Simulation summary

Task: estimate the r2SCAN result for NiIr2Te4 in Fd-3m.
Answer: electrons per atom (filled shells, Te 5p) 4.1 and band centre from the Fermi level (filled shells, Te 5p) -4.09 eV

Task: estimate the r2SCAN result for FeMnSb in Pnma.
Answer: magnetisation 0.88 T and spin polarisation at Fermi level 27 %

Task: estimate the r2SCAN result for Sc4Sb3 in I-43d.
Answer: quadrupole coupling size (Sb) 62.5 MHz and highest NQR line (Sb) 18.7 MHz

Q: What does r2SCAN give for Pd2CaBaAs2 in P-3m1?
A: The absorption of a small sphere in water (400 to 700 nm) is 28 μm²/μm³ and the absorption of a small sphere in water (700 to 1350 nm) is 7.3 μm²/μm³.

Q: What does r2SCAN+rVV10 give for K3AlS3 in C2/m?
A: The energy above hull is 0.0 meV/atom, the cohesive energy is 3.75 eV/atom and the density is 2.05 g/cm³.

Task: estimate the r2SCAN shifted to the HSE06 gap result for Dion–Jacobson Nb3Ca2KO10 in P21/m.
Answer: refractive index at long wavelengths 2.03, electronic permittivity 4.13, refractive index at 589 nm 2.09, birefringence at long wavelengths 0.060, birefringence at 589 nm 0.057 and Abbe number 26

Task: estimate the r2SCAN result for SnPt2Y in P63/mmc.
Answer: field gradient Vzz (Y) -3.96 ×10²¹ V/m², field gradient's asymmetry (Y) 0.00, field gradient Vzz (Sn) 16.8 ×10²¹ V/m² and field gradient's asymmetry (Sn) 0.00

Q: What does r2SCAN+rVV10 give for C26H32F2S2 in P-1?
A: The elastic constant (C44) is 4.2 GPa, the elastic constant (C55) is 7.5 GPa, the elastic constant (C66) is 3.3 GPa, the elastic constant (C14) is -0.3 GPa, the elastic constant (C15) is -0.2 GPa and the elastic constant (C16) is 0.3 GPa.

Task: estimate the r2SCAN result for rock-salt TmS.
Answer: volume 19.8 Å³ per atom

Q: What does r2SCAN give for Al4Pd3Sr2Si in P-4m2?
A: The width of hyperbolic range is 0.00 eV and the mean interband ε2 from 800 to 2500 nm is 37.

Task: estimate the r2SCAN result for AlInAu2Sr in I-4m2.
Answer: width of hyperbolic range 0.00 eV and mean interband ε2 from 800 to 2500 nm 23

Task: estimate the r2SCAN+rVV10 result for GaHg2CuSe4 in I-42m.
Answer: reflectance (450 nm) 27 %, reflectance (550 nm) 32 %, reflectance (633 nm) 36 % and reflectance (650 nm) 36 %